[DFT (r2SCAN)] CaGa₂S₄ (calcium gallium sulfide) (Cccm), single Ca ↔ Ga site swap, charge: 0 (remark: ends as another defect, in which an exchanged atom lies far from the site that it was given): antisite pair formation energy (nearby sites) = 3.71 eV
[r²SCAN+U] BaNi₂(PO₄)₂ (R3̄), single Ba ↔ Ni site swap, charge: 0 (remark: ends as another defect, in which an exchanged atom lies far from the site that it was given): antisite pair formation energy (nearby sites) = 6.76 eV
[r²SCAN+rVV10] ordered MoSe₁.₅S₀.₅ (P3m1), single S ↔ Se site swap, charge: 0: antisite pair formation energy (nearby sites) = -0.10 eV
[DFT (r2SCAN)] Mg₂Mn₃ScS₈ (magnesium manganese scandium sulfide) (C2/m), single Mn ↔ Sc site swap, charge: 0: antisite pair formation energy (nearby sites) = 0.00 eV
[DFT (r2SCAN)] Zr₆FeSb₂ (zirconium iron antimonide) (P6̄2m), single Fe ↔ Sb site swap, charge: 0: antisite pair formation energy (nearby sites) = 1.26 eV
[DFT (r2SCAN)] W₅Ge₃ (tungsten germanide) (I4/mcm), single Ge ↔ W site swap, charge: 0: antisite pair formation energy (nearby sites) = 1.18 eV
[DFT (r2SCAN)] Al₅C₃N (P6₃/mmc), single C ↔ N site swap, charge: 0: antisite pair formation energy (nearby sites) = -0.05 eV
[r²SCAN+rVV10] wurtzite AlSb, single Al ↔ Sb site swap, charge: 0: antisite pair formation energy (nearby sites) = 2.67 eV
[DFT (r2SCAN)] L12 MnPt3 (Pm-3m), Mn and Pt on each other's sites, charge: 0: antisite pair formation energy (nearby sites) = 1.21 eV
[DFT (r2SCAN)] Ca₂ZrO₄ (calcium zirconium oxide) (Pbam), single Ca ↔ Zr site swap, charge: 0: antisite pair formation energy (nearby sites) = 1.19 eV
[DFT (r2SCAN)] InPS4 (I-4), P and S on each other's sites, charge: 0: antisite pair formation energy (nearby sites) = 4.20 eV
[DFT (r2SCAN)] ordered BaZr₀.₁₂₅Ti₀.₈₇₅O₃ (I4mm), single Ti ↔ Zr site swap, charge: 0: antisite pair formation energy (nearby sites) = 0.00 eV
[DFT (r2SCAN)] InGa3N4 (P-43m), Ga and In on each other's sites, charge: 0: antisite pair formation energy (nearby sites) = -0.24 eV
[DFT (r2SCAN)] Ni-Cu compound NiCu (P6₃/mmc), single Cu ↔ Ni site swap, charge: 0: antisite pair formation energy (nearby sites) = 0.09 eV
[r²SCAN+rVV10] SrGaAlSe₄ (strontium gallium aluminum selenide) (P4/nbm), single Al ↔ Ga site swap, charge: 0: antisite pair formation energy (nearby sites) = -0.04 eV
[DFT (r2SCAN)] Sc5Hf3N8 (R-3m), Hf and Sc on each other's sites, charge: 0: antisite pair formation energy (nearby sites) = 0.06 eV
[DFT (r2SCAN)] WGe₂ (tungsten germanide) (I4/mmm), single Ge ↔ W site swap, charge: 0: antisite pair formation energy (nearby sites) = 4.37 eV
[r²SCAN+rVV10] anorpiment (As₂S₃) (P1̄), single As ↔ S site swap, charge: 0: antisite pair formation energy (nearby sites) = 1.48 eV
[DFT (r2SCAN)] ScRhIrSi₂ (scandium rhodium iridium silicide) (I4̄m2), single Ir ↔ Rh site swap, charge: 0: antisite pair formation energy (nearby sites) = 0.03 eV
[r²SCAN+rVV10] Ba₄Ag₄Si₂Te₉ (Pbam), single Ag ↔ Te site swap, charge: 0: antisite pair formation energy (nearby sites) = 2.15 eV
[DFT (r2SCAN)] Dy-Pd-Pb compound Dy₂Pd₂Pb (P4/mbm), single Pb ↔ Pd site swap, charge: 0: antisite pair formation energy (nearby sites) = 1.34 eV
[DFT (r2SCAN)] V3S (P42/nbc), S and V on each other's sites, charge: 0: antisite pair formation energy (nearby sites) = 3.38 eV
[DFT (r2SCAN)] monoclinic HfO₂ (P2₁/c), single Hf ↔ O site swap, charge: 0 (remark: ends as another defect, in which an exchanged atom lies far from the site that it was given): antisite pair formation energy (nearby sites) = 17.83 eV
[DFT (r2SCAN)] Fe₃Al₂Ge (iron aluminum germanide) (P6₃/mmc), single Al ↔ Fe site swap, charge: 0: antisite pair formation energy (nearby sites) = 0.96 eV